DFT results

When InGaAlP3 (Imm2) (cell parameters taken from InGaAlAs3) is calculated with LDA, the orientationally averaged effective hole mass (harmonic average) is 0.159 m₀.
When PbHgSeTe (R3m) is calculated with PET-OMat-S (machine-learned potential), the V/N is 30.0 Å³ per atom.
When Sn3S2Se4 (P3m1) (+1.5% strain applied along the [1-100] axis) is calculated with PBE+D3(BJ), the electron effective mass is 0.30 m₀.
When CaLa2SnO6 (R-3) is calculated with PBE, the cell parameter a is 6.011 Å, the c lattice constant is 14.38 Å, the density ρ is 5.895 g/cm³ and the average nearest-neighbor distance is 2.175 Å.